Compound & System & Theory & Remark & Energy difference ΔE (two hydroxyls minus intact molecule) [eV] \\
\hline
single water molecule incorporated molecularly or as two hydroxyl groups in amorphous indium gallium zinc oxide (In:Ga:Zn = 1:2:1) & at a site beside a void where it rests at charge 0 as two hydroxyls, with O bonded to Ga at 1.96 Å, Ga at 1.98 Å, and O bonded to In at 2.22 Å, In at 2.27 Å, In at 2.28 Å & HSE06 (relaxed in HSE06) & a learned potential made the glass; not checked against measurements, and a related check on crystals missed; one site in one model; includes a lasting rearrangement of the glass & -0.76 \\